Compound & Case & Method & Remark & Gallium-71 quadrupolar coupling C_Q [MHz] \\
\hline
amorphous In-Ga-Zn oxide (In:Ga:Zn = 5:1:3) & Ga atom (bonded to 4 O; 2.71 Å from the defect) at interstitial H (charge -1; as a hydroxyl; nearest metals Zn at 2.6 Å, In at 2.6 Å, Ga at 2.6 Å, Zn at 2.6 Å and Ga at 2.7 Å) & LAK on r²SCAN geometries & such values missed their lab check; a learned potential made the glass; it may ionize in a larger cell; metals trap two of the electrons, and in HSE06 such forms are almost never as stable as charge +1; includes a lasting rearrangement of the glass & -21.1 \\